Simulation summary

| crystal | space group | method | ρ_calc [g cm⁻³] | average nearest-neighbour interatomic distance [angstrom] | cell length a [angstrom] | b [angstrom] | c-axis lattice parameter [angstrom] | ⟨d_NN⟩ (Pd site, 12-fold coordination) [angstrom] |
|---|---|---|---|---|---|---|---|---|
| CoNiPd | Imm2 | r²SCAN | 10.14 | 2.523 | 2.601 | 3.589 | 7.862 | 2.598 |